First-principles data

aluminum indium gallium arsenide AlInGa4As6 (Cm), +1.2% biaxial strain in the (001) plane by DFT-PBE => ΔE vs. the undeformed cell 3.298 meV atom⁻¹, mean biaxial stress (tension positive) 1.490 GPa
hcp Ag (P63/mmc), -3% biaxial strain in the (0001) plane by DFT-r2SCAN (remark: doubtful) => ΔE vs. the undeformed cell 18.85 meV atom⁻¹
tungsten molybdenum oxide W3MoO12 (Pmm2), +3% uniaxial strain along [010], other dimensions held by DFT-PBEsol (remark: doubtful) => ΔE vs. the undeformed cell 12.68 meV atom⁻¹
Fe7Ni intermetallic (P-6m2), -2% uniaxial strain along [0001] by PET-OMat-S (machine-learned potential) => ΔE vs. the undeformed cell 4.787 meV atom⁻¹, σ (uniaxial, tension positive) -7.530 GPa
cadmium mercury sulfide CdHgS2 (P3m1), -1% uniaxial strain along [11-20] by PET-OMat-S (machine-learned potential) => ΔE vs. the undeformed cell 0.358 meV atom⁻¹, σ (uniaxial, tension positive) -0.456 GPa
Fe2NNiO (I4mm), -2.4% biaxial strain in the (100) plane, other dimensions held by SevenNet-0 (machine-learned potential) => ΔE vs. the undeformed cell 37.80 meV atom⁻¹, mean biaxial stress (tension positive) -26.91 GPa
SnGe6Si3 (Cm), +2.4% uniaxial strain along [100], other dimensions held by MACE-MPA-0 (machine-learned potential) => ΔE vs. the undeformed cell 5.265 meV atom⁻¹, σ (uniaxial, tension positive) 2.911 GPa
B5GaP6 (Cm), +1.5% biaxial strain in the (001) plane by DFT-PBE => ΔE vs. the undeformed cell 6.546 meV atom⁻¹, mean biaxial stress (tension positive) 5.308 GPa
scandium indium nitride Sc2InN3 (Immm), -3.6% uniaxial strain along [100], other dimensions held by SevenNet-l3i5 (machine-learned potential) => ΔE vs. the undeformed cell 18.07 meV atom⁻¹, σ (uniaxial, tension positive) -13.83 GPa
CSi7 (P-43m), +0.8% biaxial strain in the (111) plane by Tersoff (force field) => ΔE vs. the undeformed cell 1.679 meV atom⁻¹, mean biaxial stress (tension positive) 1.950 GPa
mercury zinc sulfide Hg4ZnS5 (R3m), -1.6% biaxial strain in the (10-10) plane by Stillinger-Weber (force field) => ΔE vs. the undeformed cell 4.471 meV atom⁻¹, mean biaxial stress (tension positive) -1.898 GPa
CuPt-ordered Ga2PAs (R3m), +1.5% biaxial strain in the (0001) plane by PET-MAD-S 1.6 (machine-learned potential) => ΔE vs. the undeformed cell 4.748 meV atom⁻¹, mean biaxial stress (tension positive) 2.314 GPa